LaNbCoAu (space group Amm2, No. 38) by GGA-PBEsol → mean density of states in a window of roughly ±0.2 eV centred on E_F 0.878 states/eV per atom, mean Fermi velocity ⟨v_F⟩ 3.011 10⁵ m/s
ZrVSi₂ (space group Immm, No. 71), fixed TiVSi₂ cell by vdW-DF-cx → mean density of states in a window of roughly ±0.2 eV centred on E_F 0.609 states/eV per atom, mean Fermi velocity ⟨v_F⟩ 4.726 10⁵ m/s